Calculated properties

We ran GGA-PBEsol on the (100) orthorhombic NiBi surface in Cmcm, no. 63 (7.4 Å thick layer) and found that its E_vac − E_F is 4.23 eV. When Ti3Pt4Si4 in Immm is calculated with PET-OMat-S (machine-learned potential), the E_f is -0.85 eV per atom. We ran HSE on Hg substituting for Cu in 2H-YCuO2 in P63/mmc (1 in 8) and found that its ΔE_sub is 2.33 eV. We ran vdW-DF2 on a neutral gold-on-copper antisite in tetragonal AuCuIn4 in P4/mmm, no. 123 (pure-element reservoirs, 24-atom supercell) (remark: doubtful: it includes the strain energy of another functional's geometry) and found that its formation energy is 0.04 eV. When a neutral antimony-site vacancy (site 2 of 3) in trigonal In2PSb in P3m1, no. 156 (36-site supercell) is calculated with GGA-PBEsol, the average outward relaxation of the first-neighbor shell around the defect is -0.669 angstrom and the maximum host-atom displacement is 0.944 angstrom. We ran r²SCAN on Cl substituting for S (site 3 of 3) in a sheet of In2S3 (1 in 12) (remark: doubtful) and found that its total magnetization of the cell is 0.333 Bohr magnetons and its maximum spin magnetic moment on a single atom is 0.070 Bohr magnetons. We ran HSE on monoclinic WCr5 in C2/m, no. 12 and found that its calculated electronic band gap is 0.00 eV. We ran HSE on the (101) surface of FeCo3Ga2 in P4/mmm (5.4 Å film) (remark: doubtful: it includes the strain energy of another functional's geometry) and found that its surface formation energy is 1.91 J/m^2. We ran HSE on Hf2Co6B in P4/mmm and found that its near-Fermi-level density of states (DOS, window half-width ≈ 0.4 eV) is 0.195 states/eV per atom, its spin polarization near E_F is -22.79 % and its maximum spin magnetic moment on a single atom is 1.445 Bohr magnetons. When a neutral rubidium-on-cesium antisite (site 2 of 2) in monoclinic Cs2RbInI4 in P2/m, no. 10 (pure-element reservoirs, 32-atom supercell) is calculated with r²SCAN, the formation energy is 0.08 eV. When tetragonal Y4PtIn3 in P4/mmm, no. 123 is calculated with r²SCAN, the near-Fermi-level density of states (DOS, window half-width ≈ 0.2 eV) is 0.562 states/eV per atom. We ran GGA-PBEsol on selenium replacing boron in AlB2-type ScB2 in P6/mmm, no. 191 (sublattice concentration 1/16) and found that its ΔE_sub is 1.60 eV. When a neutral hydrogen-site vacancy in rhombohedral ScHCl in R-3m, no. 166 (24-site supercell) is calculated with r2SCAN+D3(BJ), the average outward relaxation of the first-neighbor shell around the defect is -0.037 angstrom and the maximum host-atom displacement is 0.039 angstrom. When triclinic KMgSbBr5Cl in P1, no. 1 is calculated with OFR2, the volume is 32.2 Å³/atom. When the (010) monoclinic Ga2PSb surface in Cm, no. 8 (6.1 Å thick layer) is calculated with r²SCAN, the surface formation energy is 0.67 J/m^2. We ran r²SCAN on orthorhombic ZnHg2Te3 in Cmc21, no. 36 (remark: doubtful: the gap is so narrow that the bands may be inverted) and found that its electron effective mass m* is 0.02 m_0. When trigonal TiSi2 in P3212, no. 153 is calculated with HSE03, the near-Fermi-level density of states (DOS, window half-width ≈ 0.4 eV) is 0.333 states/eV per atom. We ran DFT-LDA on the (010) monoclinic Ti2Se3 surface in P21/m, no. 11 (3.5 Å thick layer) and found that its near-Fermi-level density of states (DOS, window half-width ≈ 0.2 eV) is 0.993 states/eV per atom. We ran r²SCAN on Pb substituting for Sr in SrPdF4 in I4/mcm (1 in 4) and found that its cell length a is 5.844 angstrom, its c-axis lattice parameter is 10.71 angstrom, its mean distance between the dopant and its 8 nearest neighbours is 2.539 angstrom and its relative change in volume per atom is 0.875 %. We ran DFT-LDA on a (001) film of TaRh (about 11 Å thick ({0001} on the underlying hexagonal axes), with Cu for the outermost Rh) and found that its E_vac − E_F is 4.82 eV. We ran vdW-DF on a neutral Pd vacancy in MgPdCuO4 in Imma (28-atom cell, from the pure elements) (remark: doubtful: it includes the strain energy of another functional's geometry) and found that its formation energy is 3.26 eV. When a neutral lithium interstitial in monoclinic MgHfTi2O7 in C2, no. 5 (pure-element reservoirs, 33-atom supercell) is calculated with r2SCAN+rVV10 (remark: doubtful: it includes the strain energy of another functional's geometry), the formation energy is -0.76 eV. We ran WC on chlorine replacing selenium in hexagonal Zr3Ti3CoSe2 in P-62m, no. 189 (with 25% chlorine) and found that its near-Fermi-level density of states (DOS, window half-width ≈ 0.4 eV) is 0.813 states/eV per atom. When the (010) orthorhombic AgCuAu2Sn2 surface in Cmme, no. 67 (13.3 Å thick layer) is calculated with HSEsol, the calculated electronic band gap is 0.00 eV.